Formula & Case & Method & Remark & Result \\
\hline
a-InGaZnO₄ surface at a coverage of 6.9 OH/nm² & band of the W-F stretch of F bonded to W (the lower in wavenumber of 2 such; one mode per cell) at the reacting site after the step O-H* + O-WF5* → (O)2WF4* + HF (earlier: WF6 binds at O-H and loses F as HF), 1.2 nm² cell & rev-vdW-DF2 & one small patch, and a learned potential made the glass; the product may have lower forms & mean bond distance of the stretching bonds 1.920 Å \\
amorphous In-Zn-O with In:Zn = 5:1 & In atom (neighbours O at 2.12, 2.17, 2.18, 2.22 and 2.38 Å; H at 1.95 Å; nearest metal In at 3.06 Å; 1.92 Å from the defect) at an O vacancy holding one H (charge +1; as H on metal; the missing O was bonded to 3 In; nearest metals In at 1.9 Å, In at 2.0 Å, In at 2.1 Å, In at 3.6 Å and In at 3.7 Å) & HSE06 ΔSCF on r²SCAN geometries & not checked against measurements; a learned potential made the glass; without the cell's charged background, about 0.2 eV higher per unit of positive charge & core-electron binding energy shift ΔCEBE of In 3d from the In mean in the defect-free film 0.42 eV \\